First-principles data

r2SCAN+rVV10 run on chlorine-passivated Ge(100)-2×1 surface with one chlorine atom on each dimer atom, etch step (*Ge)2(*GeCl)GeCl + H2O(g) + H2O(g) → (*Ge)2(*GeCl)Ge(OH) + HCl(g) + H2O(g) (H2O replacing Cl, with a second H2O as the proton's relay), simulation cell of 1.28 nm² finished: Ge–O distance of the newly created bond at the product geometry = 1.78 Å
r2SCAN+rVV10 run on dehydrated a-SiO₂ (1.4 free OH nm⁻², strained and exposed Si), reaction GeH4 → GeH3* + H* (opening one of the surface's Si-O bonds), A = 1.45 nm² per cell (remark: one patch of a glass that a learned potential made; the slab has a lower form) finished: length of the Ge-O bond created by the reaction, measured in the product = 1.82 Å, length of the H-Si bond created by the reaction, measured in the product = 1.46 Å